Compound & Space group & Functional & Average nearest-neighbor distance at the 5-coordinate Pb site [Å] \\
\hline
NaBiPb2O6 & C2/m & HSE06 & 2.146 \\